First-principles data

rVV10 predicts that F substituting for O (site 8 of 8) in Zn₄Sn₃MgO₈ (No. 6) (1 out of 16) (remark: doubtful: it relaxed to a cell whose proportions differ from the given one's by over 8%) has a total spin moment per cell of 0.611 μB and a largest local magnetic moment (spin contribution) of 0.026 μB.
r²SCAN predicts that a neutral vacancy on the In sublattice (site 2 of 2) in AlIn₃Cu₄O₈ (No. 164) (48-atom simulation cell) has a total spin moment per cell of 3 μB and a largest local magnetic moment (spin contribution) of 0.240 μB.
mTASK predicts that a neutral vacancy on the As sublattice (site 8 of 8) in Al₃GaAs₄ (No. 160) (48-atom simulation cell) has a total spin moment per cell of 1 μB and a largest local magnetic moment (spin contribution) of 0.169 μB.
r²SCAN gives a neutral Ca-on-Co antisite in Ca2CoNi3P4 (P-4m2) (40-atom cell) (remark: doubtful) a total spin moment per cell of 3.659 μB.
LDA gives In substituting for Ge (site 2 of 2) in Ge₂Bi₂Te₅ (No. 160) (1 out of 8) (remark: doubtful) a total spin moment per cell of 0.000 μB and a largest local magnetic moment (spin contribution) of 0.000 μB.
HSE gives a neutral vacancy on the O sublattice (site 1 of 2) in BiCuBa₂O₆ (No. 139) (40-atom simulation cell) (remark: doubtful) a total spin moment per cell of 0.250 μB and a largest local magnetic moment (spin contribution) of 0.289 μB.
mBEEF gives Te substituting for Cl (2-fold site) in Cd₃AsCl₂Br (No. 6) (1 out of 8) a total spin moment per cell of 0.996 μB and a largest local magnetic moment (spin contribution) of 0.495 μB.
GGA-PBEsol predicts that N substituting for O (6-fold site) in BiSr₂RbO₅ (No. 71) (1 out of 20) has a total spin moment per cell of 1 μB and a largest local magnetic moment (spin contribution) of 0.635 μB.
r2SCAN+D3(BJ) predicts that Ti substituting for Hg in tiemannite (HgSe) (1 out of 16) (remark: doubtful: the moment doesn't fit the electron count, so bands are partly filled on this k-mesh) has a total spin moment per cell of 1.666 μB and a largest local magnetic moment (spin contribution) of 1.199 μB.
rVV10 predicts that P substituting for Te in InGaSTe (P-6m2) (1 in 8) (remark: doubtful) has a total spin moment per cell of 0.186 μB and a largest local magnetic moment (spin contribution) of 0.023 μB.
r²SCAN predicts that neutral interstitial H in CrInO₃ (No. 148) (40-atom simulation cell) has a total spin moment per cell of 24.93 μB and a largest local magnetic moment (spin contribution) of 3.140 μB.
r²SCAN gives Na substituting for Sr in CuSrSeF (No. 129) (Na doping level: 25%) (remark: doubtful) a total spin moment per cell of 0.328 μB and a largest local magnetic moment (spin contribution) of 0.043 μB.
GGA-PBEsol gives Y substituting for Ca in Ca₂B₂SiO₇ (No. 113) (1 out of 8) (remark: doubtful: the cell isn't fully relaxed) a total spin moment per cell of 0.939 μB and a largest local magnetic moment (spin contribution) of 0.177 μB.
LDA gives Rh substituting for Zn (site 2 of 3) in 6H-ZnS (1 out of 18) a total spin moment per cell of 2.997 μB and a largest local magnetic moment (spin contribution) of 1.433 μB.
GGA-PBEsol predicts that a neutral Ru-on-Fe antisite in Mg2RuFeO6 (R3) (40-atom cell) (remark: doubtful) has a total spin moment per cell of 6.055 μB and a largest local magnetic moment (spin contribution) of 3.219 μB.
HSE gives a neutral Fe vacancy (site 2 of 4) in rhombohedral Y2Fe17N3 (R-3m) (44-atom cell) a total spin moment per cell of 94.03 μB and a largest local magnetic moment (spin contribution) of 3.235 μB.